According to PBE, Zr2NbMoC4 [C2/m] has a length of lattice vector a of 10.73 Å, a lattice parameter b of 3.212 Å, a c-axis length of 5.565 Å, a density of 7.373 g/cm3, an average nearest-neighbor distance of 2.252 Å and a cell angle beta (conventional cell) of 99.90 degrees. According to PBEsol, tin-site arsenic (AsSn) in SnC [Pnnm] (6.25% As doping) has a length of lattice vector a of 5.862 Å, a lattice parameter b of 6.207 Å, a c-axis length of 3.519 Å, an average of the 3 shortest interatomic distances from the doping site of 2.092 Å and a volume change per atom of -1.249 %. At the PBEsol level, indium-site zinc (ZnIn) (6-fold site) in spinel AgIn5S8 (10% Zn doping) shows a length of lattice vector a of 10.74 Å, an average of the 6 shortest interatomic distances from the doping site of 2.519 Å and a volume change per atom of -1.942 %. According to PBEsol, CsZnF3 [Pm-3m] has a length of lattice vector a of 4.197 Å, a density of 5.732 g/cm3, an average nearest-neighbor distance of 2.273 Å and a mean interatomic distance between zinc and its 6 nearest neighbouring atoms of 2.099 Å.